{"compound": "Sc2Pb2S5", "system": "isolated sheet", "method": "GGA-PBEsol", "ionization energy [eV]": 6.15}
{"compound": "rhombohedral Pb2CGe", "space_group": "R3m", "method": "GGA-PBEsol", "formation energy [eV/atom]": 0.42}
{"compound": "Pt3Se4Te2", "system": "isolated sheet", "method": "GGA-PBEsol", "density of states within about 0.2 eV of the Fermi level [states/eV per atom]": 0.278}
{"compound": "orthorhombic NaMnAsO4", "space_group": "Pnma", "method": "DFT-LDA", "remark": "not the ground state; doubtful: it includes the strain energy of another functional's geometry", "formation energy [eV/atom]": -1.66}
{"compound": "monoclinic CsBSe3", "space_group": "P21/c", "method": "GGA-PBEsol", "remark": "doubtful", "hole mass (harmonic mean over directions) [m_e]": 1.093}
{"compound": "rhombohedral ordered InP0.5As0.25Sb0.25", "space_group": "R3m", "method": "r2SCAN+SOC", "lowest optical phonon at the zone centre (negative if imaginary) [cm⁻¹]": 32.43}
{"compound": "cubic barium zirconate", "method": "PET-MAD-S 1.6 (machine-learned potential)", "lowest optical phonon at the zone centre (negative if imaginary) [cm⁻¹]": 106.6}
{"compound": "orthorhombic AgCuSn2", "space_group": "Pnnm", "method": "GGA-PBE", "computed band gap [eV]": 0.00}
{"compound": "orthorhombic RuNiSnSi", "space_group": "Pmn21", "system": "+2.4% biaxial strain in (100), no Poisson relaxation", "method": "GGA-PBE", "mean distance to the nearest neighbour [Å]": 2.436, "shortest distance from Ru to its first shell of neighbours [Å]": 2.385, "longest distance from Ru to its first shell of neighbours [Å]": 2.435}
{"compound": "rhombohedral ordered GaP0.2As0.8", "space_group": "R3m", "system": "biaxially strained by +1.5% in the (0001) plane", "method": "GFN1-xTB (tight binding)", "volume [Å³/atom]": 24.2}
{"compound": "zinc-blende cadmium telluride", "space_group": "F-43m", "system": "constrained to the HgTe lattice", "method": "r²SCAN", "Poisson's ratio (Hill average)": 0.338, "longitudinal speed of sound in a polycrystal [km/s]": 3.210, "transverse speed of sound in a polycrystal [km/s]": 1.588, "elastic Debye temperature [K]": 161.5, "experiment": "unstrained CdTe (F-43m): Debye temperature = 160 K (calorimetric, limit T to 0 K); unstrained CdTe (zincblende, F-43m): Poisson's ratio = 0.41, longitudinal speed of sound = 3.4 km/s (300 K), transverse speed of sound = 1.7 km/s (300 K)"}
{"compound": "trigonal MgGe3Zn2O6", "space_group": "P3m1", "method": "vdW-DF-cx", "volume [Å³/atom]": 14.3}
{"compound": "orthorhombic In3GaAs3Bi", "space_group": "Amm2", "method": "MACE-MPA-0 (machine-learned potential)", "shear modulus (Hill average) [GPa]": 14.53, "Young's modulus (Hill average) [GPa]": 39.06, "Poisson's ratio (Hill average)": 0.344, "longitudinal speed of sound in a polycrystal [km/s]": 3.276, "transverse speed of sound in a polycrystal [km/s]": 1.597, "elastic Debye temperature [K]": 170.3}
{"compound": "orthorhombic PtCu", "space_group": "Cmmm", "system": "under an applied pressure of 12 GPa", "method": "PET-OMAD-S (machine-learned potential)", "volume [Å³/atom]": 12.9}
{"compound": "monoclinic Ta2Nb5C7", "space_group": "C2/m", "method": "GGA-PBE", "volume [Å³/atom]": 11.2}
{"compound": "orthorhombic ordered K0.5Li0.5MnO2", "space_group": "Pmm2", "method": "GGA-PBE", "remark": "doubtful", "mean electron effective mass [m_e]": 1.76}